Computed values

compound	space group	case	functional	electronic DOS in a window of about ±0.4 eV centered on the Fermi energy [states/eV per atom]
PdIn6	P4/mmm	neutral In vacancy (site 2 of 3), 28-atom cell	r²SCAN-L	0.473